HfCu2 (I4/mmm) by r²SCAN -> ρ 11.45 g/cm^3, formation energy with respect to competing phases 59 meV per atom, atomization energy per atom 4.86 eV/atom, density of states at the Fermi level 0.46 per eV per atom
Rh2InAl(001) slab (P4/mmm) by r²SCAN (remark: on (001), next to Rh) -> H2 dissociated-state energy with the fragments next to each other (r2SCAN meta-GGA) -0.39 eV
Cs8Zr4Ti6Ge6O35Te (P1) by HSE -> calculated direct gap E_g^dir 3.41 eV
Ca2NF (I4_1/amd) by evGW0 -> calculated band gap E_g 3.57 eV
Y2Co3Al9(110) slab (Cmcm), spin polarization neglected by r²SCAN -> workfunction 4.32 eV
Sr2FeMoO6 (I4/m) by r²SCAN -> net spin moment 0.40 μ_B/atom [observed: saturation moment per atom 0.36 μB (tetragonal double perovskite, reduced by Fe/Mo antisite defects)]
Cs2PbO3 (Cmcm) by HSE -> net spin moment 0.00 μ_B/atom
CaBe2N2(001) slab (I4/mcm) by r²SCAN (remark: may be polar) -> surface energy σ 2.12 J/m^2
GeS2 (Fd-3m) by r²SCAN+rVV10 -> bulk modulus B 63 GPa [observed: GeS2 (amorphous): bulk modulus 13.5 GPa]
Ra7Ba25O32 (Pm-3m) by LDA -> ρ 6.99 g/cm^3, formation energy with respect to competing phases 20 meV per atom
LiAuO2 (C2/m) by r²SCAN -> ρ 8.68 g/cm^3, formation energy with respect to competing phases 83 meV per atom, atomization energy per atom 3.58 eV/atom
Hf3TiO8 (I-42m) by r²SCAN -> formation energy from the elements -3.65 eV/atom